Computed values

r2SCAN+D4 predicts that Al_As[0] (next to 2 Al and 2 In) in tetragonal Al4InP2As3 (I-4m2) (relative to the pure elements, supercell of 30 atoms) (remark: doubtful: it includes the strain energy of another functional's geometry) has a formation energy E_f of 3.41 eV.

HSE12 predicts that a neutral Cu interstitial in BaSnF6 (Fm-3m) (32-atom cell) (remark: doubtful) has a theoretical largest energy gap near the Fermi level of 2.102 eV.

HSE06 predicts that Cr substituting for W in WTi2VC4 (P-1) (1 in 4) (remark: doubtful: it includes the strain energy of another functional's geometry) has an energy of substitution of 0.38 eV.

r2SCAN+SOC predicts that Ta_Ti[0] in orthorhombic NbTaTi2C4 (Pmmm) (32-site supercell) has a DOS within ~0.4 eV of EF of 0.274 states/eV per atom.